Computed values

tetragonal B16SbAs8P7 [I-4, no. 82], (105) surface plane by r2SCAN meta-GGA (remark: may be polar) -> surface energy γ 1.78 J m-2
V5Si3 [I4/mcm], (101) surface by r2SCAN meta-GGA -> surface energy γ 2.45 J m-2
orthorhombic Sc2CuGa3 [Pmm2, no. 25], (100) surface plane by r2SCAN meta-GGA -> surface energy γ 1.42 J m-2
monoclinic PdSnSe3 [C2/m, no. 12], (40-1) surface plane by r2SCAN+rVV10 -> surface energy γ 0.19 J m-2
monoclinic Pd7In5 [C2/m, no. 12], (001) surface plane, a different cut by r2SCAN meta-GGA -> surface energy γ 0.93 J m-2
tetragonal MgIn2Te4 [I-4, no. 82], (110) surface plane by r2SCAN+rVV10 (remark: may be polar) -> surface energy γ 0.55 J m-2
hexagonal Ti2Ni3Zn [P63/mmc, no. 194], (0001) surface plane by r2SCAN meta-GGA -> surface energy γ 1.97 J m-2
Bi4ZnO9 [P2/c], (010) surface by r2SCAN meta-GGA -> surface energy γ 0.43 J m-2
tetragonal Hf5Hg3 [I4/mcm, no. 140], (001) surface plane by r2SCAN meta-GGA -> surface energy γ 1.57 J m-2
Cu2GaAlTe4 [I-4], (110) surface by r2SCAN+rVV10 -> surface energy γ 0.51 J m-2
CdZnGe2As4 [I-4], (121) surface by r2SCAN meta-GGA -> surface energy γ 0.65 J m-2
ZrFe3Ge2 [Pmmn], (101) surface by r2SCAN meta-GGA -> surface energy γ 1.90 J m-2
monoclinic Ag24Sb7NS32 [Cm, no. 8], (110) surface plane by r2SCAN meta-GGA -> surface energy γ 0.18 J m-2
tetragonal MnCoAl2 [P4/mmm, no. 123], (102) surface plane by r2SCAN meta-GGA -> surface energy γ 1.94 J m-2
orthorhombic Cu2MgIn2S5 [C222, no. 21], (150) surface plane by r2SCAN meta-GGA -> surface energy γ 0.60 J m-2
cubic Na2Sn2Se3 [I213, no. 199], (110) surface plane by r2SCAN+rVV10 -> surface energy γ 0.40 J m-2